DFT results

Calculations on cubic Ca₆Ag₁₆N (space group Im3̄m, No. 229) (r2SCAN-relaxed structure) with r²SCAN + Boltzmann transport with a constant mean free path (remark: not checked against measurements) yield a relative resistivity change in a transverse magnetic field (orbital effect, averaged over three axes, B times mean free path of 100 T nm) of 10 %, a relative resistivity change in a transverse magnetic field (orbital effect, averaged over three axes, B times mean free path of 1000 T nm) of 130 %, an orbital Δρ_∥/ρ_0 averaged over three axes at Bℓ = 100 T·nm of 6.7 % and an orbital Δρ_∥/ρ_0 averaged over three axes at Bℓ = 1000 T·nm of 61 %. Calculations on rocksalt yttrium monosulphide (r2SCAN-relaxed structure) with HSE06 + Boltzmann transport with a constant mean free path (remark: not checked against measurements) yield a relative resistivity change in a transverse magnetic field (orbital effect, averaged over three axes, B times mean free path of 100 T nm) of 0.51 %, a relative resistivity change in a transverse magnetic field (orbital effect, averaged over three axes, B times mean free path of 1000 T nm) of 9.3 %, an orbital Δρ_∥/ρ_0 averaged over three axes at Bℓ = 100 T·nm of 0.30 % and an orbital Δρ_∥/ρ_0 averaged over three axes at Bℓ = 1000 T·nm of 2.3 %. With LAK + Boltzmann transport with a constant mean free path, we obtain for LuCu4Al8 (space group I4/mmm) (r2SCAN structure) (remark: not checked against measurements) a relative resistivity change in a transverse magnetic field (orbital effect, averaged over three axes, B times mean free path of 100 T nm) of 3.7 %, a relative resistivity change in a transverse magnetic field (orbital effect, averaged over three axes, B times mean free path of 1000 T nm) of 85 %, an orbital Δρ_∥/ρ_0 averaged over three axes at Bℓ = 100 T·nm of 1.9 % and an orbital Δρ_∥/ρ_0 averaged over three axes at Bℓ = 1000 T·nm of 26 %. With r²SCAN + spin-orbit coupling + Boltzmann transport with a constant mean free path, we obtain for hexagonal Sc₅Sn₃ (space group P6₃/mcm, No. 193) (r2SCAN-relaxed structure) (remark: not checked against measurements) a relative resistivity change in a transverse magnetic field (orbital effect, averaged over three axes, B times mean free path of 100 T nm) of 2.0 %, a relative resistivity change in a transverse magnetic field (orbital effect, averaged over three axes, B times mean free path of 1000 T nm) of 56 %, an orbital Δρ_∥/ρ_0 averaged over three axes at Bℓ = 100 T·nm of 0.78 % and an orbital Δρ_∥/ρ_0 averaged over three axes at Bℓ = 1000 T·nm of 18 %. Calculations on tetragonal LaNiBN (space group P4/nmm, No. 129) (r2SCAN-relaxed structure) with HSE06 + Boltzmann transport with a constant mean free path (remark: not checked against measurements) yield a relative resistivity change in a transverse magnetic field (orbital effect, averaged over three axes, B times mean free path of 100 T nm) of 1.6 %, a relative resistivity change in a transverse magnetic field (orbital effect, averaged over three axes, B times mean free path of 1000 T nm) of 32 %, an orbital Δρ_∥/ρ_0 averaged over three axes at Bℓ = 100 T·nm of 0.70 % and an orbital Δρ_∥/ρ_0 averaged over three axes at Bℓ = 1000 T·nm of 13 %. With PBEsol + Boltzmann transport with a constant mean free path, we obtain for orthorhombic NbSn₂ (space group Fddd, No. 70) (r²SCAN geometry, a < b < c setting) (remark: not checked against measurements) a relative resistivity change in a transverse magnetic field (orbital effect, averaged over three axes, B times mean free path of 100 T nm) of 4.7 %, a relative resistivity change in a transverse magnetic field (orbital effect, averaged over three axes, B times mean free path of 1000 T nm) of 96 %, an orbital Δρ_∥/ρ_0 averaged over three axes at Bℓ = 100 T·nm of 1.9 % and an orbital Δρ_∥/ρ_0 averaged over three axes at Bℓ = 1000 T·nm of 26 %. Calculations on LiMg2Ga (space group Fm-3m) (r2SCAN structure) with LAK + Boltzmann transport with a constant mean free path (remark: not checked against measurements) yield a relative resistivity change in a transverse magnetic field (orbital effect, averaged over three axes, B times mean free path of 100 T nm) of 2.5 %, a relative resistivity change in a transverse magnetic field (orbital effect, averaged over three axes, B times mean free path of 1000 T nm) of 78 %, an orbital Δρ_∥/ρ_0 averaged over three axes at Bℓ = 100 T·nm of 1.4 % and an orbital Δρ_∥/ρ_0 averaged over three axes at Bℓ = 1000 T·nm of 29 %. Calculations on beta1-Cu3Al (space group Fm-3m) (r2SCAN structure) with LAK + Boltzmann transport with a constant mean free path (remark: not checked against measurements; the lattice has imaginary phonons at 295 K in one or more functionals) yield a relative resistivity change in a transverse magnetic field (orbital effect, averaged over three axes, B times mean free path of 100 T nm) of 0.74 %, a relative resistivity change in a transverse magnetic field (orbital effect, averaged over three axes, B times mean free path of 1000 T nm) of 16 %, an orbital Δρ_∥/ρ_0 averaged over three axes at Bℓ = 100 T·nm of 0.23 % and an orbital Δρ_∥/ρ_0 averaged over three axes at Bℓ = 1000 T·nm of 7.3 %. Calculations on Y2Zn17 (space group R-3m) (r2SCAN structure) with r²SCAN + Boltzmann transport with a constant mean free path (remark: not checked against measurements) yield a relative resistivity change in a transverse magnetic field (orbital effect, averaged over three axes, B times mean free path of 100 T nm) of 4.5 %, a relative resistivity change in a transverse magnetic field (orbital effect, averaged over three axes, B times mean free path of 1000 T nm) of 97 %, an orbital Δρ_∥/ρ_0 averaged over three axes at Bℓ = 100 T·nm of 2.5 % and an orbital Δρ_∥/ρ_0 averaged over three axes at Bℓ = 1000 T·nm of 31 %. With r²SCAN + spin-orbit coupling + Boltzmann transport with a constant mean free path, we obtain for TiIr (space group P4/mmm) (r2SCAN structure) (remark: not checked against measurements; the lattice has imaginary phonons at 295 K in one or more functionals) a relative resistivity change in a transverse magnetic field (orbital effect, averaged over three axes, B times mean free path of 100 T nm) of 0.33 %, a relative resistivity change in a transverse magnetic field (orbital effect, averaged over three axes, B times mean free path of 1000 T nm) of 18 %, an orbital Δρ_∥/ρ_0 averaged over three axes at Bℓ = 100 T·nm of 0.089 % and an orbital Δρ_∥/ρ_0 averaged over three axes at Bℓ = 1000 T·nm of 3.6 %. Calculations on hexagonal La₃TiBi₅ (space group P6₃/mcm, No. 193) (r2SCAN-relaxed structure) with HSE06 + Boltzmann transport with a constant mean free path (remark: not checked against measurements; without dispersion, so weakly bound layers or chains may lie too far apart) yield a relative resistivity change in a transverse magnetic field (orbital effect, averaged over three axes, B times mean free path of 100 T nm) of 3.6 %, a relative resistivity change in a transverse magnetic field (orbital effect, averaged over three axes, B times mean free path of 1000 T nm) of 66 %, an orbital Δρ_∥/ρ_0 averaged over three axes at Bℓ = 100 T·nm of 2.4 % and an orbital Δρ_∥/ρ_0 averaged over three axes at Bℓ = 1000 T·nm of 36 %. Calculations on ZrRhSn (space group P-62c) (r2SCAN structure) with HSE06 + Boltzmann transport with a constant mean free path (remark: not checked against measurements) yield a relative resistivity change in a transverse magnetic field (orbital effect, averaged over three axes, B times mean free path of 100 T nm) of 1.0 %, a relative resistivity change in a transverse magnetic field (orbital effect, averaged over three axes, B times mean free path of 1000 T nm) of 45 %, an orbital Δρ_∥/ρ_0 averaged over three axes at Bℓ = 100 T·nm of 0.63 % and an orbital Δρ_∥/ρ_0 averaged over three axes at Bℓ = 1000 T·nm of 29 %. With r²SCAN + Boltzmann transport with a constant mean free path, we obtain for ZrCuGa (space group P63/mmc) (r2SCAN structure) (remark: not checked against measurements; the lattice has imaginary phonons at 295 K in one or more functionals) a relative resistivity change in a transverse magnetic field (orbital effect, averaged over three axes, B times mean free path of 100 T nm) of 1.8 %, a relative resistivity change in a transverse magnetic field (orbital effect, averaged over three axes, B times mean free path of 1000 T nm) of 36 %, an orbital Δρ_∥/ρ_0 averaged over three axes at Bℓ = 100 T·nm of 1.1 % and an orbital Δρ_∥/ρ_0 averaged over three axes at Bℓ = 1000 T·nm of 18 %. Calculations on tetragonal pentaniobium trisilicide (space group I4/mcm, No. 140) (r2SCAN-relaxed structure) with HSE06 + Boltzmann transport with a constant mean free path (remark: not checked against measurements) yield a relative resistivity change in a transverse magnetic field (orbital effect, averaged over three axes, B times mean free path of 100 T nm) of 3.4 %, a relative resistivity change in a transverse magnetic field (orbital effect, averaged over three axes, B times mean free path of 1000 T nm) of 66 %, an orbital Δρ_∥/ρ_0 averaged over three axes at Bℓ = 100 T·nm of 1.8 % and an orbital Δρ_∥/ρ_0 averaged over three axes at Bℓ = 1000 T·nm of 27 %. Calculations on cubic SrMg (space group Pm3̄m, No. 221) (r2SCAN-relaxed structure) with HSE06 + Boltzmann transport with a constant mean free path (remark: not checked against measurements) yield a relative resistivity change in a transverse magnetic field (orbital effect, averaged over three axes, B times mean free path of 100 T nm) of 1.8 %, a relative resistivity change in a transverse magnetic field (orbital effect, averaged over three axes, B times mean free path of 1000 T nm) of 34 %, an orbital Δρ_∥/ρ_0 averaged over three axes at Bℓ = 100 T·nm of 0.39 % and an orbital Δρ_∥/ρ_0 averaged over three axes at Bℓ = 1000 T·nm of 6.1 %. With r²SCAN + Boltzmann transport with a constant mean free path, we obtain for L12 LuPt3 (space group Pm-3m) (r2SCAN structure) (remark: not checked against measurements) a relative resistivity change in a transverse magnetic field (orbital effect, averaged over three axes, B times mean free path of 100 T nm) of 0.88 %, a relative resistivity change in a transverse magnetic field (orbital effect, averaged over three axes, B times mean free path of 1000 T nm) of 27 %, an orbital Δρ_∥/ρ_0 averaged over three axes at Bℓ = 100 T·nm of 0.67 % and an orbital Δρ_∥/ρ_0 averaged over three axes at Bℓ = 1000 T·nm of 27 %. Calculations on YPt2Si2 (space group I4/mmm) (r2SCAN structure) with PBEsol + Boltzmann transport with a constant mean free path (remark: not checked against measurements) yield a relative resistivity change in a transverse magnetic field (orbital effect, averaged over three axes, B times mean free path of 100 T nm) of 0.84 %, a relative resistivity change in a transverse magnetic field (orbital effect, averaged over three axes, B times mean free path of 1000 T nm) of 31 %, an orbital Δρ_∥/ρ_0 averaged over three axes at Bℓ = 100 T·nm of 0.30 % and an orbital Δρ_∥/ρ_0 averaged over three axes at Bℓ = 1000 T·nm of 10 %. Calculations on trigonal Pt₂In₃ (space group P3̄m1, No. 164) (r2SCAN-relaxed structure) with LAK + Boltzmann transport with a constant mean free path (remark: not checked against measurements) yield a relative resistivity change in a transverse magnetic field (orbital effect, averaged over three axes, B times mean free path of 100 T nm) of 0.87 %, a relative resistivity change in a transverse magnetic field (orbital effect, averaged over three axes, B times mean free path of 1000 T nm) of 24 %, an orbital Δρ_∥/ρ_0 averaged over three axes at Bℓ = 100 T·nm of 0.41 % and an orbital Δρ_∥/ρ_0 averaged over three axes at Bℓ = 1000 T·nm of 9.5 %. Calculations on orthorhombic SrCa₂In₂Ge (space group Cmcm, No. 63) (r²SCAN geometry, a < b < c setting) with PBEsol + Boltzmann transport with a constant mean free path (remark: not checked against measurements) yield a relative resistivity change in a transverse magnetic field (orbital effect, averaged over three axes, B times mean free path of 100 T nm) of 1.0 %, a relative resistivity change in a transverse magnetic field (orbital effect, averaged over three axes, B times mean free path of 1000 T nm) of 32 %, an orbital Δρ_∥/ρ_0 averaged over three axes at Bℓ = 100 T·nm of 0.42 % and an orbital Δρ_∥/ρ_0 averaged over three axes at Bℓ = 1000 T·nm of 14 %. Calculations on Zr2Si (space group I4/mcm) (r2SCAN structure) with r²SCAN + Boltzmann transport with a constant mean free path (remark: not checked against measurements) yield a relative resistivity change in a transverse magnetic field (orbital effect, averaged over three axes, B times mean free path of 100 T nm) of 2.1 %, a relative resistivity change in a transverse magnetic field (orbital effect, averaged over three axes, B times mean free path of 1000 T nm) of 64 %, an orbital Δρ_∥/ρ_0 averaged over three axes at Bℓ = 100 T·nm of 0.82 % and an orbital Δρ_∥/ρ_0 averaged over three axes at Bℓ = 1000 T·nm of 13 %. With r²SCAN + Boltzmann transport with a constant mean free path, we obtain for orthorhombic Lu₅Au₂Te₂ (space group Cmce, No. 64) (relaxed using the r2SCAN functional, b the shortest axis and a the longest) (remark: not checked against measurements; without dispersion, so weakly bound layers or chains may lie too far apart) a relative resistivity change in a transverse magnetic field (orbital effect, averaged over three axes, B times mean free path of 100 T nm) of 3.9 %, a relative resistivity change in a transverse magnetic field (orbital effect, averaged over three axes, B times mean free path of 1000 T nm) of 92 %, an orbital Δρ_∥/ρ_0 averaged over three axes at Bℓ = 100 T·nm of 2.0 % and an orbital Δρ_∥/ρ_0 averaged over three axes at Bℓ = 1000 T·nm of 31 %. With LAK + Boltzmann transport with a constant mean free path, we obtain for hexagonal ScAgSn (space group P6̄2m, No. 189) (r2SCAN-relaxed structure) (remark: not checked against measurements) a relative resistivity change in a transverse magnetic field (orbital effect, averaged over three axes, B times mean free path of 100 T nm) of 1.5 %, a relative resistivity change in a transverse magnetic field (orbital effect, averaged over three axes, B times mean free path of 1000 T nm) of 67 %, an orbital Δρ_∥/ρ_0 averaged over three axes at Bℓ = 100 T·nm of 0.49 % and an orbital Δρ_∥/ρ_0 averaged over three axes at Bℓ = 1000 T·nm of 12 %. With r²SCAN + spin-orbit coupling + Boltzmann transport with a constant mean free path, we obtain for Hf4Al3 (space group P6/mmm) (r2SCAN structure) (remark: not checked against measurements) a relative resistivity change in a transverse magnetic field (orbital effect, averaged over three axes, B times mean free path of 100 T nm) of 2.2 %, a relative resistivity change in a transverse magnetic field (orbital effect, averaged over three axes, B times mean free path of 1000 T nm) of 49 %, an orbital Δρ_∥/ρ_0 averaged over three axes at Bℓ = 100 T·nm of 0.59 % and an orbital Δρ_∥/ρ_0 averaged over three axes at Bℓ = 1000 T·nm of 19 %. Calculations on Nb7B6C3 (space group Cmmm) (r2SCAN structure, axes a < c < b) with PBEsol + Boltzmann transport with a constant mean free path (remark: not checked against measurements) yield a relative resistivity change in a transverse magnetic field (orbital effect, averaged over three axes, B times mean free path of 100 T nm) of 5.5 %, a relative resistivity change in a transverse magnetic field (orbital effect, averaged over three axes, B times mean free path of 1000 T nm) of 110 %, an orbital Δρ_∥/ρ_0 averaged over three axes at Bℓ = 100 T·nm of 2.5 % and an orbital Δρ_∥/ρ_0 averaged over three axes at Bℓ = 1000 T·nm of 27 %. With LAK + Boltzmann transport with a constant mean free path, we obtain for LaMgGa (space group P-62m) (r2SCAN structure) (remark: not checked against measurements) a relative resistivity change in a transverse magnetic field (orbital effect, averaged over three axes, B times mean free path of 100 T nm) of 3.8 %, a relative resistivity change in a transverse magnetic field (orbital effect, averaged over three axes, B times mean free path of 1000 T nm) of 130 %, an orbital Δρ_∥/ρ_0 averaged over three axes at Bℓ = 100 T·nm of 1.1 % and an orbital Δρ_∥/ρ_0 averaged over three axes at Bℓ = 1000 T·nm of 15 %. With r²SCAN + spin-orbit coupling + Boltzmann transport with a constant mean free path, we obtain for Li7Pb2 (space group P-3m1) (r2SCAN structure) (remark: not checked against measurements) a relative resistivity change in a transverse magnetic field (orbital effect, averaged over three axes, B times mean free path of 100 T nm) of 0.70 %, a relative resistivity change in a transverse magnetic field (orbital effect, averaged over three axes, B times mean free path of 1000 T nm) of 28 %, an orbital Δρ_∥/ρ_0 averaged over three axes at Bℓ = 100 T·nm of 0.19 % and an orbital Δρ_∥/ρ_0 averaged over three axes at Bℓ = 1000 T·nm of 4.6 %. Calculations on orthorhombic ScPdGa (space group Pnma, No. 62) (r2SCAN-relaxed structure, b < a < c) with r²SCAN + Boltzmann transport with a constant mean free path (remark: not checked against measurements) yield a relative resistivity change in a transverse magnetic field (orbital effect, averaged over three axes, B times mean free path of 100 T nm) of 2.3 %, a relative resistivity change in a transverse magnetic field (orbital effect, averaged over three axes, B times mean free path of 1000 T nm) of 50 %, an orbital Δρ_∥/ρ_0 averaged over three axes at Bℓ = 100 T·nm of 1.0 % and an orbital Δρ_∥/ρ_0 averaged over three axes at Bℓ = 1000 T·nm of 17 %. Calculations on hexagonal LaCuPb (space group P6₃/mmc, No. 194) (r2SCAN-relaxed structure) with PBEsol + Boltzmann transport with a constant mean free path (remark: not checked against measurements) yield a relative resistivity change in a transverse magnetic field (orbital effect, averaged over three axes, B times mean free path of 100 T nm) of 3.0 %, a relative resistivity change in a transverse magnetic field (orbital effect, averaged over three axes, B times mean free path of 1000 T nm) of 87 %, an orbital Δρ_∥/ρ_0 averaged over three axes at Bℓ = 100 T·nm of 0.66 % and an orbital Δρ_∥/ρ_0 averaged over three axes at Bℓ = 1000 T·nm of 12 %. Calculations on orthorhombic Lu₃BC₃ (space group Cmcm, No. 63) (r²SCAN geometry, a < b < c setting) with HSE06 + Boltzmann transport with a constant mean free path (remark: not checked against measurements) yield a relative resistivity change in a transverse magnetic field (orbital effect, averaged over three axes, B times mean free path of 100 T nm) of 1.6 %, a relative resistivity change in a transverse magnetic field (orbital effect, averaged over three axes, B times mean free path of 1000 T nm) of 55 %, an orbital Δρ_∥/ρ_0 averaged over three axes at Bℓ = 100 T·nm of 0.14 % and an orbital Δρ_∥/ρ_0 averaged over three axes at Bℓ = 1000 T·nm of 1.8 %. Calculations on LiNi2P2 (space group I4/mmm) (r2SCAN structure) with HSE06 + Boltzmann transport with a constant mean free path (remark: not checked against measurements) yield a relative resistivity change in a transverse magnetic field (orbital effect, averaged over three axes, B times mean free path of 100 T nm) of 1.1 %, a relative resistivity change in a transverse magnetic field (orbital effect, averaged over three axes, B times mean free path of 1000 T nm) of 31 %, an orbital Δρ_∥/ρ_0 averaged over three axes at Bℓ = 100 T·nm of 0.59 % and an orbital Δρ_∥/ρ_0 averaged over three axes at Bℓ = 1000 T·nm of 16 %. With PBEsol + Boltzmann transport with a constant mean free path, we obtain for ThCr2Si2-type BaRu₂As₂ (r2SCAN-relaxed structure) (remark: not checked against measurements) a relative resistivity change in a transverse magnetic field (orbital effect, averaged over three axes, B times mean free path of 100 T nm) of 0.43 %, a relative resistivity change in a transverse magnetic field (orbital effect, averaged over three axes, B times mean free path of 1000 T nm) of 23 %, an orbital Δρ_∥/ρ_0 averaged over three axes at Bℓ = 100 T·nm of 0.15 % and an orbital Δρ_∥/ρ_0 averaged over three axes at Bℓ = 1000 T·nm of 5.1 %. Calculations on trigonal Ti₃O (space group P3̄1c, No. 163) (r2SCAN-relaxed structure) with r²SCAN + Boltzmann transport with a constant mean free path (remark: not checked against measurements) yield a relative resistivity change in a transverse magnetic field (orbital effect, averaged over three axes, B times mean free path of 100 T nm) of 1.8 %, a relative resistivity change in a transverse magnetic field (orbital effect, averaged over three axes, B times mean free path of 1000 T nm) of 46 %, an orbital Δρ_∥/ρ_0 averaged over three axes at Bℓ = 100 T·nm of 0.76 % and an orbital Δρ_∥/ρ_0 averaged over three axes at Bℓ = 1000 T·nm of 14 %.